tetragonal Rb$_2$CaMgSb$_2$ (P-4m2) (+0.5% [001] uniaxial strain) was studied in PBEsol+D3, where its electron effective mass equals 0.15 m_e.